DFT results

Within rev-vdW-DF2, Sn4C3Ge (P3m1) is found to have an average volume per atom of 19.0 Å^3/atom.

Within DFT-PBE, Ga5AlSb6 (C222) is found to have an average volume per atom of 30.1 Å^3/atom.

YVO2Se2 (P-4m2) was studied in DFT-PBE, where its average volume per atom equals 20.4 Å^3/atom.

Within PBE+D3(BJ), SnGeO4 (I-4m2) (-1.2% uniaxial strain parallel to [001]) is found to have an average volume per atom of 12.6 Å^3/atom.

Bi2TeI (R-3m) was studied in PBE+D3(BJ), where its average volume per atom equals 36.6 Å^3/atom.

Within PET-OMat-S (machine-learned potential), VTaNbC3 (C2/m) (C2/m configuration, 56% heteroatomic pairs) is found to have an average volume per atom of 10.6 Å^3/atom.

Sc2AlIn3N6 (P1) was studied in DFT-PBE, where its average volume per atom equals 14.5 Å^3/atom.

Within DFT-PBEsol, Ti3Mo3Co7 (R3m) ((11-20) biaxial strain, ε = +1.5%) is found to have an average volume per atom of 12.5 Å^3/atom.